Calculated properties

| formula | system | theory | mean distance from N to 3 C neighbours (for the defect's N) [Å] |
|---|---|---|---|
| diamond (C) | nitrogen-vacancy (NV) center, defect charge -1, point group C3v | RPBE at r²SCAN's lattice | 1.476 |